{"formula": "surface reaction CNH2(ads) → NH2(ads) + C(ads) on the Si/Ti-terminated (131) face of C54-TiSi2 (lattice parameters a < b < c)", "xc": "optB88-vdW//rev-vdW-DF2", "remark": "the same calculation in rev-vdW-DF2 missed its lab check; the surface itself rearranges", "activation energy from the adsorbed reactant [eV]": 0.99}
{"formula": "fcc Rh(111) capped by fcc Ir(111)", "case": "listed from the bottom up, strained by up to 0.6%, close-packed rows parallel", "xc": "DFT-PBEsol", "remark": "the same calculation in r2SCAN missed its lab check; an idealized interface", "work of adhesion between bottom Rh and top Ir [J m⁻²]": 5.18}
{"formula": "gas-phase dissociative ionization e⁻ + ZrCl4(OMe2) → ZrCl3(OMe2)⁺ + Cl + 2 e⁻", "xc": "r²SCAN-D4//ωB97X-D3(BJ)", "remark": "not checked against measurements", "thermochemical threshold Eth(0 K) [eV]": 10.67}
{"formula": "gas-phase dissociative electron attachment e⁻ + Zr(NH2)(NMe2)2 → Zr(NMe2)2 + NH2⁻", "xc": "B2GP-PLYP-D3(BJ)//ωB97X-D3(BJ)", "remark": "not checked against measurements; a ground state's spin is unsure", "thermochemical threshold Eth(0 K) [eV]": 3.86}
{"formula": "β-Si3N4(0001) with 6.0 OH and 6.0 NH per nm²", "case": "etch step (*N)2(*NH)SiF + HF(g) → (*N)2SiF2···*NH2 (HF adding across the Si-N back bond (to *NH), with a neighbouring group of the surface as the proton's relay), 1.50 nm² cell", "xc": "transition-state theory on HSE06-D3(BJ)//r²SCAN+rVV10", "remark": "r2SCAN+rVV10 missed its lab check on barriers; the surface is metastable, as it has a lower form", "log base 10 of the number of barrier crossings per second per open site from the gas at 25 °C and 1 Torr": -11.9, "log base 10 of the number of barrier crossings per second per open site from the gas at 250 °C and 1 Torr": -6.0, "log base 10 of the number of barrier crossings per second per open site from the gas at 600 °C and 1 Torr": -2.8, "log10 of the rate constant in s⁻¹ for passage from the adsorbed state through the TS at 25 °C": -9.6, "log10 of the rate constant in s⁻¹ for passage from the adsorbed state through the TS at 250 °C": -0.3, "log10 of the rate constant in s⁻¹ for passage from the adsorbed state through the TS at 600 °C": 4.5}
{"formula": "amorphous indium-gallium oxide (1:5 In:Ga)", "case": "In atom (bonded to 6 O; 3.95 Å from the defect) at interstitial H (charge +1; as a hydroxyl; nearest metals Ga at 2.4 Å, Ga at 2.5 Å, In at 2.7 Å, Ga at 2.8 Å and Ga at 3.0 Å)", "xc": "DFT (r2SCAN)", "remark": "not checked against measurements; a learned potential made the glass; without the cell's charged background, about 0.2 eV higher per unit of positive charge; with the core hole its sign may differ", "initial-state In 1s binding energy relative to the average for indium in the defect-free film [eV]": -0.06, "initial-state In 1s core-level binding energy shift relative to the same atom in the defect-free structure [eV]": -0.01}
{"formula": "YF3(010) surface", "case": "ligand transfer F* + AlCl(CH3)2 → CH3* + AlFCl(CH3), which hands CH3 to a top Y atom (originally bonded to 8 F), 1.66 nm² cell", "xc": "RPBE//r²SCAN+rVV10", "remark": "r2SCAN+rVV10 missed its lab check on barriers; a higher saddle may lie on the way; a lower path may exist", "intrinsic activation energy (relative to the adsorbed reactant) [eV]": 1.54, "transition state energy with respect to the separated reactants [eV]": 1.20, "ETS − E_products(ads) [eV]": 1.00, "overall energy barrier, desorption included (largest energy rise from any state to any later state) [eV]": 1.54}
{"formula": "amorphous Ga-Zn oxide (Ga:Zn = 1:5)", "case": "Zn atom (with a share of the trapped electrons; neighbours O at 2.00, 2.00 and 2.18 Å; nearest metal Zn at 2.41 Å; 2.6 Å from the defect) at interstitial H (charge -1; as a hydroxyl; nearest metals Zn at 2.5 Å, Zn at 2.5 Å, Zn at 2.6 Å, Zn at 2.6 Å and Zn at 3.1 Å)", "xc": "HSE06 on r²SCAN geometries", "remark": "such values missed their lab check; a learned potential made the glass; metals trap two of the electrons, and in HSE06 such forms are almost never as stable as charge +1; includes a lasting rearrangement of the glass", "⁶⁷Zn quadrupole coupling constant (C_Q) [MHz]": 20.3, "ηQ": 0.40}
{"formula": "Si(001)-(2×1) slab with the remaining surface sites passivated by hydrogen", "case": "band of the Si-H stretch of SiH bonded to Cl and two Si (one mode per cell) at the reacting site before the step Cl* + H* → HCl(g) (with one atom from each of two neighbouring top atoms that aren't dimerised (SiH-Cl and SiH-H); each site atom also has an outer H), 2.4 nm² cell", "xc": "DFT-PBEsol", "band position (harmonic approximation) [cm⁻¹]": 2057}
{"formula": "TiO2 (rutile phase, 8-f.u. supercell, 1 Ti replaced with Si)", "case": "(110) film clamped to the lattice of MoO2, space group Cm, the ideal rutile cell's axes a ≤ b, single domain at 0 K and fixed strain", "xc": "r²SCAN+rVV10 with PBEsol's Born charges and ε∞", "remark": "this method missed its lab check; for one orientation of the dopants; the cell is polar, so this may be a frozen ferroelectric's response; undoped rutile TiO2 comes out much too soft", "lowest principal static dielectric constant": 40.2, "intermediate principal static dielectric constant": 65.6, "static dielectric constant εs (largest principal component)": 67.5}
{"formula": "Y-doped layered hexagonal GaN (16.7% of cation sites, layers held flat)", "case": "clamped to the wurtzite phase's (0001) plane at -2% biaxial strain, one quasi-random Ga40Y8N48 cell", "xc": "HSE06 on r²SCAN+rVV10 geometries", "remark": "not checked against measurements", "valence band maximum relative to that of the wurtzite film, aligned at the anions [eV]": 0.16, "bottom of the conduction band relative to that in the wurtzite film after aligning at the anion sites [eV]": -0.32}
{"formula": "gaseous Si(OtBu)⁻", "case": "triplet, anion of: (tert-butoxo)silicon", "xc": "r²SCAN-D4//ωB97X-D3(BJ)", "remark": "the singlet is spin-contaminated, so the true gap is probably about twice this", "singlet–triplet electronic energy gap (ES − ET) [eV]": 0.15}
{"formula": "Σ43 (335)[1-10] symmetric tilt grain boundary in diamond-cubic Ge", "xc": "DFT (r2SCAN)", "remark": "not checked against measurements; may depend on the cell's size", "grain boundary formation energy [J m⁻²]": 0.340, "GB excess volume per unit area [Å]": 0.32}
{"formula": "wurtzite AlN with 16.7% Ca and 16.7% Ti on the cation sublattice", "case": "(0001) film at +3% biaxial strain, one quasi-random Al32Ca8Ti8N48 cell", "xc": "DFT-PBEsol", "remark": "not checked against measurements", "unit-cell parameter a [Å]": 3.352, "unit-cell parameter c [Å]": 4.921}
{"formula": "gas-phase electron-impact dissociative ionization e + SiH(SiH3)2 → SiH3SiH⁺ + SiH3 + 2e", "xc": "PBE0-D3(BJ)//ωB97X-D3(BJ)", "remark": "not checked against measurements", "thermochemical threshold Eth(0 K) [eV]": 10.88}
{"formula": "fully strained (unrelaxed in-plane) epitaxial Pd layer on Rh(110)", "xc": "r²SCAN+rVV10", "remark": "this method missed its lab check on wetting; the slab's magnetism may be an artefact; this method wrongly makes the bulk metal magnetic", "differential formation energy per atom of monolayer 1, unstrained bulk metal reference (wetting if negative) [eV]": -0.33, "formation energy per atom of monolayer 2 relative to the unstrained bulk metal [eV]": -0.07, "formation energy per atom of monolayer 3 relative to the unstrained bulk metal [eV]": 0.06, "areal energy cost of depositing the first monolayer from the bulk metal (negative if favorable) [J m⁻²]": -0.52}
{"formula": "ZB GaAs", "case": "diffusion of interstitial oxygen, path: the lowest for long-range travel, charge 0", "xc": "DFT (r2SCAN)", "remark": "it may have changed its form; this method missed its lab check", "migration energy at +2% biaxial strain in the (001) plane for the most favorable orientation [eV]": 1.593}
{"formula": "La/F co-substituted polar orthorhombic ZrO2, La at 12.5% of the cation sublattice and F at 6.25% of the anion sublattice", "case": "stress-free, one quasi-random Zr28La4O60F4 cell, uniform polarization reversal with oxygen crossing the cation planes, through Pbcm", "xc": "r²SCAN+rVV10", "remark": "this method missed its lab check; real films switch at far lower fields", "forward intrinsic coercive field (maximum-slope estimate from the switching path) [MV/cm]": 14.1, "intrinsic switching field from the maximum slope of the energy path, backward [MV/cm]": 12.5}
{"formula": "aqueous reaction CH3C(O)OOH + H13FSi9 (SMILES F[Si]12[SiH2][SiH]3[SiH2][SiH]([SiH2][SiH]1[SiH2]3)[SiH2]2) → CH3COOH + H13FOSi9 (SMILES F[Si]12O[SiH2][SiH]3[SiH2][SiH]([SiH2][SiH]1[SiH2]3)[SiH2]2)", "case": "undissociated molecules at 1 mol/L in pure water, no explicit solvent", "xc": "ωB97M-V/C-PCM//B3LYP-D4", "remark": "checked against only a few measurements", "ΔG at 25 °C [kJ mol⁻¹]": -511.4}
{"formula": "In2O3 in the amorphous phase", "case": "11 O atoms (those within 4 Å of the defect) at an O vacancy (charge +2; the missing O was bonded to 3 In; nearest metals In at 2.2 Å, In at 2.6 Å, In at 2.7 Å, In at 3.4 Å and In at 3.7 Å)", "xc": "DFT (r2SCAN)", "remark": "not checked against measurements; a learned potential made the glass; includes a lasting rearrangement of the glass; without the cell's charged background, about 0.2 eV higher per unit of positive charge", "mean initial-state O 1s core-level shift (CLS) in binding energy vs. the same atoms without the defect [eV]": 0.27}
{"formula": "Al3Ta", "sg": "I4/mmm, tetragonal", "case": "0.2 at.% excess Ta, D022 structure", "xc": "RPBE + transition-state theory with r²SCAN vibrations", "remark": "the same calculation in r2SCAN missed its lab check on diffusion in compounds; a lower path may exist", "Ea(Df.u., ⊥ c, 300 °C) for net transport of whole formula units, non-tracer [eV]": 2.15, "common logarithm of the basal-plane net-transport diffusivity (not the tracer value) of whole formula units in cm²/s at 100 °C": -33.0, "common logarithm of the basal-plane net-transport diffusivity (not the tracer value) of whole formula units in cm²/s at 300 °C": -22.9, "common logarithm of the basal-plane net-transport diffusivity (not the tracer value) of whole formula units in cm²/s at 400 °C": -20.1}
{"formula": "wurtzite GaN", "case": "C_i", "xc": "DFT (r2SCAN)", "remark": "this charge state isn't settled", "carbon Bader net charge at a total defect charge of 0 [e]": -0.24}
{"formula": "amorphous In-Ga oxide (In:Ga = 3:1)", "case": "In atom (neighbours O at 2.11, 2.14, 2.15, 2.21, 2.34 and 2.40 Å; nearest metal In at 3.24 Å; 2.05 Å from the defect) at an O vacancy (charge +2; the missing O was bonded to 2 In and 1 Ga; nearest metals In at 2.1 Å, Ga at 2.4 Å, In at 2.8 Å, In at 3.1 Å and In at 3.5 Å)", "xc": "r²SCAN ΔSCF", "remark": "not checked against measurements; a learned potential made the glass; includes a lasting rearrangement of the glass; without the cell's charged background, about 0.2 eV higher per unit of positive charge", "In 3d core-level shift (CLS) from the mean In binding energy in the pristine film [eV]": 0.36}
{"formula": "amorphous HfO2 on amorphous Al2O3", "case": "Hf atom (bonded to 5 O at 1.94 to 2.13 Å; 4.3 Å into the amorphous HfO2 from the interface) in a stack", "xc": "hybrid DFT (HSE06)", "remark": "one small model of the interface", "ground-state Hf partial charge from intrinsic atomic orbitals [e]": 1.53}
{"formula": "an adlayer of acac on Mo(111)", "case": "1.2 nm² cell, acac: acetylacetonate", "xc": "RPBE//rev-vdW-DF2", "remark": "not checked against measurements; a forced packing, past saturation", "ΔEf per adsorbate at θ = 5.0 nm⁻² (ref. CH4(g), H2O(g), H2(g)) [eV]": 6.90}
{"formula": "the gas-phase dissociative ionization e⁻ + Hf(NMe2)(OH)3 → Hf(NMe2)(OH)2⁺ + OH + 2 e⁻", "xc": "ωB97M-V//ωB97X-D3(BJ)", "remark": "not checked against measurements", "thermochemical threshold Eth(0 K) [eV]": 11.59}
{"formula": "rhombohedral BaTiO3", "sg": "R3m", "case": "Fe on Ba's site", "xc": "hybrid DFT (HSE06)", "remark": "less sure for a partly filled d or f shell; the host's gap is unsure; this method missed its lab check", "(+/2+) CTL above the VBM [eV]": 1.12, "(+/2+) CTL below the CBM [eV]": 3.17, "(0/+) CTL above the VBM [eV]": 2.21, "(0/+) CTL below the CBM [eV]": 2.08}
{"formula": "perovskite BaTiO3 with 2 Ca for Ba in 8 formula units", "case": "one quasi-random cell, stress-free, space group P4mm", "xc": "DFT-PBEsol", "remark": "not checked against measurements", "lowest Γ-point optical phonon frequency (40-atom cell, no LO-TO splitting) [cm⁻¹]": 72, "max. optical phonon freq. at Γ (40-atom cell, no NAC) [cm⁻¹]": 793}
{"formula": "AlN(10-10), with one NH2 on each top Al and one H on each top N, after adsorbing 2.2 HCl per nm²", "case": "0.93 nm² cell", "xc": "RPBE//r²SCAN+rVV10", "vacuum-level shift ΔE_vac from the unmodified surface, with the slab-interior potential as reference [eV]": 1.22}
{"formula": "HCHO* → CH2* + O* step on the Al-terminated γ-TiAl(110) slab", "xc": "rev-vdW-DF2", "remark": "not checked against measurements", "energy change of the surface reaction, each species adsorbed on its own [eV]": -1.75}
{"formula": "bare Ru(0001)", "case": "reaction Hf(OtBu)4 → C16H35HfO4* + H* (by C-H scission; Hf(OtBu)4 = tetrakis(tert-butoxo)hafnium) at a full inhibitor layer of butanal (bound by butanal → C4H7O* + ½ H2; 3.8 per nm²), 1.57 nm² cell", "xc": "r²SCAN+rVV10", "remark": "not checked against measurements; the inhibitors move aside, over an unknown barrier", "ETS relative to the separated reactants [eV]": 0.80, "Ea from the adsorbed state [eV]": 1.91, "shift of the transition-state energy by the inhibitor, inhibited less uninhibited surface, each at its best site [eV]": 3.12, "ΔEr for forming the adsorbed products from the non-interacting reactants [eV]": 0.72}
{"formula": "Ir(111), with a quarter layer of O in fcc hollows (2×2)", "case": "C atom (bonded to 3 H and N; C-N 1.46 Å; one of 8 alike) of intact adsorbed Ta(NMe2)5, coverage 0.98 per nm²", "xc": "RPBE ΔSCF on r²SCAN+rVV10 geometries", "remark": "not checked against measurements; at best metastable, as a reacted form is lower", "shift in carbon 1s binding energy from that of carbon bonded to 3 H and N in gaseous pentakis(dimethylamino)tantalum, after addition of the adsorbate-free surface's work function [eV]": 0.31}